DFT results

| Formula | Space group | System | Theory | Remark | Result |
|---|---|---|---|---|---|
| NiPtGe4 | P21212 | 2 + 2 superlattice | DFT-r2SCAN | - | DOS within ~0.4 eV of EF 0.362 states/eV per atom |
| Co4Nb3Ta | I4mm | - | HISS | - | DOS within ~0.4 eV of EF 0.462 states/eV per atom |
| BiCuCa | F-43m | - | DFT (LDA) | - | DOS within ~0.4 eV of EF 0.094 states/eV per atom |
| IrSrO3 | Cmcm | - | OFR2 | - | DOS within ~0.4 eV of EF 0.470 states/eV per atom; DOS spin polarization near EF -7.51 %; largest local spin magnetic moment μ_spin 0.322 Bohr magnetons |
| GaCr4 | I4/m | - | DFT-r2SCAN | - | DOS within ~0.4 eV of EF 0.633 states/eV per atom |
| AlTi3 | Pmmn | - | rMS-RPBEl | - | DOS within ~0.4 eV of EF 0.975 states/eV per atom |
| IrAgCo6Ta2Nb2 | R3m | SL with (m, n) = (2, 2) | DFT-PBEsol | - | DOS within ~0.4 eV of EF 1.405 states/eV per atom; DOS spin polarization near EF -6.67 %; largest local spin magnetic moment μ_spin 0.746 Bohr magnetons |
| BiMnNi6 | Fm-3m | SL with (m, n) = (1, 1) | DFT (LDA) | - | DOS within ~0.4 eV of EF 0.960 states/eV per atom; DOS spin polarization near EF 16.48 %; largest local spin magnetic moment μ_spin 3.175 Bohr magnetons |
| 3R-TaS2 | - | - | HSE06+D3(BJ) | - | DOS within ~0.4 eV of EF 0.505 states/eV per atom |
| ZrHfCSe | P-6m2 | - | WC | - | DOS within ~0.4 eV of EF 0.222 states/eV per atom |
| MoP | P63/mmc | - | DFT-PBEsol | - | DOS within ~0.4 eV of EF 0.415 states/eV per atom |
| BiIn | P2/m | SL with (m, n) = (3, 3) | DFT-PBEsol | doubtful | DOS within ~0.4 eV of EF 0.462 states/eV per atom |